crystal	space group	system	functional	remark	substitution energy E_sub [eV]
TiMo2Al8	Cm, No. 8	point defect Zr_{Ti}, substitution level 1/5	HSE06	-	0.10
CuSn2Sb3	Cc, No. 9	point defect Pb_{Sn} (site 2 of 2), substitution level 1/12	BEEF-vdW	doubtful: it includes the strain energy of another functional's geometry	0.35